DFT results

Within DFT-HSE06, Ag2MgSiTe4 in I-42m, No. 121 is found to have a calculated largest E_g near the Fermi energy of 1.396 eV and a calculated gap between the highest occupied and lowest unoccupied levels of 1.396 eV.
Within DFT-PBEsol, AlFeMnTi in F-43m, No. 216 is found to have an electronic density of states near the Fermi level (within about 0.4 eV) of 0.851 states/eV per atom, a spin polarisation near the Fermi level of -75.58 % and a largest local magnetic moment (spin contribution) of 1.507 Bohr magnetons.
The (110) surface of LaYInGa in P4mm (10.4 Å film) was studied in DFT-PBEsol, where its electronic density of states near the Fermi level (within about 0.2 eV) equals 0.817 states/eV per atom.
Mn2PtPd in Pmmm was studied in OFR2 (remark: not the ground state), where its net magnetization equals 2.21 μ_B/atom.